First-principles data

[PBEsol ΔSCF on r2SCAN geometries] hexagonal La2O3, Ge_La–H_i, charge +2, atom: O with 1 H at 0.98 Å, 5 La at 2.55 to 2.86 Å and 1 O at 2.80 Å, 1.0 Å from the defect (remark: such values missed their lab check): O 1s XPS chemical shift vs. the equivalent site in the defect-free crystal = 2.38 eV, O 1s BE shift referenced to the mean over O sites in the pristine host = 2.12 eV
[r2SCAN ΔSCF] amorphous indium zinc oxide with an atomic In:Zn ratio of 1:1, O atom (neighbours Zn at 1.95 Å (which has 4 O), In at 2.07 Å (5 O), In at 2.14 Å (6 O), In at 2.25 Å (5 O); 2.55 Å from the defect) at an O vacancy (charge 0; the missing O was bonded to 3 In and 1 Zn; nearest metals Zn at 1.6 Å, In at 2.0 Å, In at 2.0 Å, In at 2.9 Å and In at 3.1 Å) (remark: not checked against measurements; a learned potential made the glass): O 1s chemical shift in binding energy, referenced to the average of all O sites in the defect-free film = 0.12 eV
[HSE06 ΔSCF on r2SCAN+rVV10 geometries] fluorinated monoclinic HfO2(-111), with 18.3 F per nm², O atom (bonded to H and O, and to Hf of the surface; donating an H bond to F) of intact adsorbed H2O2, coverage 0.76 per nm² (remark: not checked against measurements; the surface is metastable, as it has a lower form; a bond of the surface opens; less sure, as electrons probably drifted into a level that the hole pulls down): O 1s binding energy shift relative to the O atom bonded to H and O in gas-phase H2O2 = 0.71 eV